DFT results

Q: What does r2SCAN meta-GGA give for the (001) face of In2MgGeN4 (#121) (remark: may be polar)?
A: The surface formation energy is 2.35 J/m^2.

Q: What does r2SCAN meta-GGA give for Al3CuNi4 (#123)?
A: The cell volume per atom is 11.5 Å^3/atom.

Q: What does r2SCAN meta-GGA give for the (110) face of chalcopyrite copper indium diselenide?
A: The surface formation energy is 0.41 J/m^2.

Q: What does r2SCAN meta-GGA give for MgGeTeO6 (#102)?
A: The total magnetic moment per atom is 0.00 Bohr magnetons per atom.

Task: estimate the Boltzmann equation in the hybrid HSE06, with Ta's mass set to 45 result for tantalum borate (TaBO4) (#141) (temperature: 300, mass of: Ta, mass: 45.0).
Answer: κC/(κP + κC) at T = 300 K (phonon BTE, HSE06, mass substitution on one element) 1.06 %, HSE06-BTE ratio of four-phonon to total scattering for heat-conducting modes at T = 300 K, with the mass of one atomic species altered 2.2 %, κL-weighted median phonon MFP at 300 K (HSE06 BTE, one element's atomic mass modified) 87.3 nm, κL along a at 300 K (HSE06 BTE, one element's mass changed) 53.44 W/(m·K), lattice thermal conductivity along the b axis at 300 K from the Boltzmann transport equation in HSE06 with the atomic mass of one element changed 53.44 W/(m·K) and c-axis lattice thermal conductivity κl at T = 300 K from Boltzmann transport with the HSE06 hybrid functional and a modified mass for one element 77.56 W/(m·K)

Q: What does r2SCAN+rVV10 give for SnLa3S6 (#8)?
A: The total magnetic moment per atom is 0.00 Bohr magnetons per atom.

Task: estimate the Boltzmann equation in r2SCAN+U, with Cu's mass set to 16 result for delafossite CuFeO2 (R-3m) (temperature: 300, mass of: Cu, mass: 16.0) (remark: without scattering by spins).
Answer: b-axis κL at 300 K (r2SCAN+U, phonon BTE, one element's mass altered) 21.81 W/(m·K) and c-axis lattice thermal conductivity at 300 K from the Boltzmann transport equation in r2SCAN+U with the atomic mass of one element modified 28.84 W/(m·K)

Q: What does r2SCAN meta-GGA give for Ba2ZnN2 (I4/mmm)?
A: The phononic thermal conductivity κph parallel to the crystallographic a axis at 300 K from the BTE at the r2SCAN level is 2.63 W/(m·K), the lattice thermal cond. κ_latt ∥ b (T = 300 K, r2SCAN, Boltzmann eq.) is 2.63 W/(m·K), the c-axis lattice thermal conductivity at 300 K from the Boltzmann transport equation with r2SCAN is 3.25 W/(m·K), the phonon MFP at 50% of cumulative κL at 300 K from the Boltzmann transport equation with r2SCAN is 7.9 nm, the mean κ_lat at 300 K with no phonon–isotope scattering (r2SCAN phonon BTE) is 2.85 W/(m·K) and the r2SCAN BTE 4ph share of heat-carrying phonon scattering at T = 300 K is 15.0 %.